First-principles data

## NbMn₂Te₆ in C2/m
rVV10 results
total magnetic moment per atom: 0.46 μB/atom

## PbMnWO₆ in P312
DSH results
total magnetic moment per atom: 0.33 μB/atom

## Nb₂SnVS₈ in Pmm2
r2SCAN+D3(BJ) results
remark: doubtful
total magnetic moment per atom: 0.21 μB/atom

## hexagonal uranium sesquinitride
DFT-r2SCAN results
total magnetic moment per atom: 0.60 μB/atom

## IrNi3Co6Al2 in P3m1
DFT-HSE06 results
total magnetic moment per atom: 1.15 μB/atom

## FePtPdCu in F4̄3m
HSE12s results
total magnetic moment per atom: 1.09 μB/atom

## Co₂Pt₄AuCu in P4mm, -1.5% biaxial strain in the (110) plane
DFT-PBEsol results
total magnetic moment per atom: 0.62 μB/atom

## Cr2Te2BrI in Pmm2, spins alternating (110) planes
HSE03 results
total magnetic moment per atom: 0.00 μB/atom

## RbPrSe₂ in R3̄m, at 2 GPa
LDA (VWN) results
total magnetic moment per atom: 0.50 μB/atom

## LiVS₂ (lithium vanadium disulfide) in C2/m
DFT-HSE06 results
total magnetic moment per atom: 0.00 μB/atom

## Ba4HfSn2RuO12 in R-3m
BEEF-vdW results
total magnetic moment per atom: 0.10 μB/atom

## WCo₇ in Fm3̄m, +1% biaxial strain in the (001) plane
DFT-r2SCAN results
total magnetic moment per atom: 1.12 μB/atom

## NbCo₃Si₂ in P4/mmm
TM results
total magnetic moment per atom: 0.19 μB/atom

## perovskite SrVO₃
DFT (LDA) results
remark: doubtful
total magnetic moment per atom: 0.04 μB/atom

## HfZrIr₂Co₂In₂ in P4̄m2, -0.8% biaxial strain in the (001) plane
DFT-PBEsol results
total magnetic moment per atom: 0.25 μB/atom

## FeGaO₄ in I4₁md
OFR2 results
total magnetic moment per atom: 0.00 μB/atom

## Co2FeSi in P4/mmm
DFT-r2SCAN results
total magnetic moment per atom: 1.27 μB/atom
experiment: Co2FeSi (L2_1): saturation moment per atom 1.5 μB

## Co5PdPt2 in R3m
DFT-PBEsol results
total magnetic moment per atom: 1.16 μB/atom

## MgCu2-type PuNi₂
PBEsol+SOC results
remark: doubtful: the run may have ended in a false, metastable or unconverged electronic or spin state
total magnetic moment per atom: 0.00 μB/atom

## Pt₂Co₃Rh in Pmm2
DFT-r2SCAN results
total magnetic moment per atom: 1.32 μB/atom

## Au₃Ni₄ in C2/m, spins ferromagnetic
DFT-PBEsol results
total magnetic moment per atom: 0.22 μB/atom

## Mn2In in Cmcm
DFT-r2SCAN results
remark: not the ground state; doubtful: it relaxed to a cell whose proportions differ from the given one's by over 8%
total magnetic moment per atom: 2.51 μB/atom

## MnSe2 in P-3m1
rev-vdW-DF2 results
total magnetic moment per atom: 0.91 μB/atom
experiment: MnSe2 (P-3m1): saturation moment per atom 1.3 μB (monolayer, film, approximate, MBE-grown on GaSe-seeded GaAs)

## Fe₂GaC in P6̄m2, -3% biaxial strain in the (10-10) plane
DFT-PBEsol results
total magnetic moment per atom: 0.00 μB/atom

## TaMn₂Ga in P4/mmm, +3.6% biaxial strain in the (001) plane, other dimensions held
PBEsol+SOC results
total magnetic moment per atom: 0.54 μB/atom

## Fe₂PtAl₃ in P4/mmm
HLE17 results
total magnetic moment per atom: 0.57 μB/atom

## C₂CuN₂Se₂ in C2/m
optB88-vdW results
total magnetic moment per atom: 0.00 μB/atom

## USn in R-3m, +0.8% uniaxial strain along [0001]
DFT (LDA) results
total magnetic moment per atom: 0.87 μB/atom

## MnMo₇ in P4/mmm
DFT (LDA) results
total magnetic moment per atom: 0.04 μB/atom

## BiCrCl6 in C2, spins 120° spiral
LDA+U results
total magnetic moment per atom: 0.00 μB/atom

## LaYMn₄Si₄ in P4/mmm
DFT-PBE results
total magnetic moment per atom: 0.70 μB/atom

## MnS₆F₂ in C2/m, -1.2% biaxial strain in the (010) plane
rev-vdW-DF2 results
total magnetic moment per atom: 0.56 μB/atom